Calculated properties

compound & space group & method & remark & total magnetic moment per atom [μB/atom] \\
\hline
AgAuI2 & P-42m, no. 111 & r2SCAN+rVV10 & - & 0.0 \\
CsFeSnSe3 & Fmmm, no. 69 & r2SCAN+rVV10 & - & 0.0 \\
Mn2InSbTe & I4mm, no. 107 & r2SCAN & - & 0.0 \\
Re4OsAl3 & P4/mmm, no. 123 & r2SCAN & - & 0.0 \\
Na5Ag2Cl7 & I4/mmm, no. 139 & r2SCAN+rVV10 & - & 0.0 \\
TlHoF4 & Cmcm, no. 63 & r2SCAN & 4f moments left out & 0.0 \\
Cu3AsSe3 & R-3, no. 148 & r2SCANh & - & 0.0 \\
L12 VPd3 & - & r2SCAN & - & 0.0 \\